DFT results

Within r²SCAN's bands fitted to HSE06's (with spin-orbit coupling), cinnabar-type CdTe is found to have a signed HSE06+SOC energy gap of the underlying bands (negative = overlap) of 0.97 eV.

Within r²SCAN's bands fitted to HSE06's (with spin-orbit coupling), ZnCdMg2S4 [I-42m] is found to have a signed HSE06+SOC energy gap of the underlying bands (negative = overlap) of 3.43 eV.

Be2GeSiP4 [I-4] (temperature: 600, bands: hse06, doping: 21) was studied in r²SCAN's bands fitted to HSE06's (with spin-orbit coupling), where its signed HSE06+SOC energy gap of the underlying bands (negative = overlap) equals 1.55 eV.

Al2Cu2SeS3 [C2] (temperature: 900, bands: hse06, doping: 19) was studied in r²SCAN's bands fitted to HSE06's (with spin-orbit coupling), where its signed HSE06+SOC energy gap of the underlying bands (negative = overlap) equals 2.86 eV.

alpha-ScO2H (temperature: 300, bands: hse06, doping: 19) was studied in r²SCAN's bands fitted to HSE06's (with spin-orbit coupling), where its signed HSE06+SOC energy gap of the underlying bands (negative = overlap) equals 6.54 eV.

Within r²SCAN's bands fitted to HSE06's (with spin-orbit coupling), ZnCN2 [I-42d] (temperature: 600, bands: hse06, doping: 19) is found to have a signed HSE06+SOC energy gap of the underlying bands (negative = overlap) of 4.93 eV.

CuBS2 [I-42d] (temperature: 900, bands: hse06, doping: 20) was studied in r²SCAN's bands fitted to HSE06's (with spin-orbit coupling), where its signed HSE06+SOC energy gap of the underlying bands (negative = overlap) equals 2.74 eV.

Within r²SCAN's bands fitted to HSE06's (with spin-orbit coupling), AgTl3Te2 [P2_1/c] (temperature: 300, bands: hse06, doping: 19) is found to have a signed HSE06+SOC energy gap of the underlying bands (negative = overlap) of 0.70 eV.

Within r²SCAN's bands fitted to HSE06's (with spin-orbit coupling), ZrOTe [P4/nmm] (temperature: 900, bands: hse06, doping: 21) is found to have a signed HSE06+SOC energy gap of the underlying bands (negative = overlap) of 1.03 eV.

Within r²SCAN's bands fitted to HSE06's (with spin-orbit coupling), ZnCd4Te5 [R3m] is found to have a signed HSE06+SOC energy gap of the underlying bands (negative = overlap) of 1.29 eV.

BaIn2Sb4 [Pnma] (temperature: 600, bands: hse06, doping: 19) was studied in r²SCAN's bands fitted to HSE06's (with spin-orbit coupling), where its signed HSE06+SOC energy gap of the underlying bands (negative = overlap) equals 0.49 eV.

Within r²SCAN's bands fitted to HSE06's (with spin-orbit coupling), Sb2Te2S [R-3m] (temperature: 600, bands: hse06, doping: 19) is found to have a signed HSE06+SOC energy gap of the underlying bands (negative = overlap) of 0.27 eV.

Y2O4 [C2/m] was studied in r²SCAN's bands fitted to HSE06's (with spin-orbit coupling), where its signed HSE06+SOC energy gap of the underlying bands (negative = overlap) equals 5.74 eV.

RhBiTe [P2_13] (temperature: 600, bands: hse06, doping: 20) was studied in r²SCAN's bands fitted to HSE06's (with spin-orbit coupling), where its signed HSE06+SOC energy gap of the underlying bands (negative = overlap) equals 0.28 eV.

Within r²SCAN's bands fitted to HSE06's (with spin-orbit coupling), pyrite-type CdSe2 [Pa-3] (temperature: 300, bands: hse06, doping: 19) is found to have a signed HSE06+SOC energy gap of the underlying bands (negative = overlap) of 1.47 eV.

Within r²SCAN's bands fitted to HSE06's (with spin-orbit coupling), AlIn7As8 [F-43m] (temperature: 900, bands: hse06, doping: 19) is found to have a signed HSE06+SOC energy gap of the underlying bands (negative = overlap) of 0.63 eV.

ZnBeSi2As4 [I-4] (temperature: 600, bands: hse06, doping: 19) was studied in r²SCAN's bands fitted to HSE06's (with spin-orbit coupling), where its signed HSE06+SOC energy gap of the underlying bands (negative = overlap) equals 1.66 eV.

InBi3Se6 [R3m] (temperature: 900, bands: hse06, doping: 19) was studied in r²SCAN's bands fitted to HSE06's (with spin-orbit coupling), where its signed HSE06+SOC energy gap of the underlying bands (negative = overlap) equals 0.30 eV.

rutile GeO2 (temperature: 900, bands: hse06, doping: 21) was studied in r²SCAN's bands fitted to HSE06's (with spin-orbit coupling), where its signed HSE06+SOC energy gap of the underlying bands (negative = overlap) equals 3.82 eV.

Within r²SCAN's bands fitted to HSE06's (with spin-orbit coupling), Bi3ScSe6 [P21/m] (temperature: 300, bands: hse06, doping: 19) is found to have a signed HSE06+SOC energy gap of the underlying bands (negative = overlap) of 0.56 eV.

Within r²SCAN's bands fitted to HSE06's (with spin-orbit coupling), Cu2Ga2TeS3 [C2] (temperature: 900, bands: hse06, doping: 19) is found to have a signed HSE06+SOC energy gap of the underlying bands (negative = overlap) of 1.73 eV.

Within r²SCAN's bands fitted to HSE06's (with spin-orbit coupling), Bi2Sb2Te3Se3 [R3m] (temperature: 600, bands: hse06, doping: 19) is found to have a signed HSE06+SOC energy gap of the underlying bands (negative = overlap) of 0.18 eV.

Within r²SCAN's bands fitted to HSE06's (with spin-orbit coupling), AgGaTeSe [Cc] (temperature: 600, bands: hse06, doping: 19) is found to have a signed HSE06+SOC energy gap of the underlying bands (negative = overlap) of 1.20 eV.

Within r²SCAN's bands fitted to HSE06's (with spin-orbit coupling), BiSc3S6 [P21/m] (temperature: 900, bands: hse06, doping: 19) is found to have a signed HSE06+SOC energy gap of the underlying bands (negative = overlap) of 2.00 eV.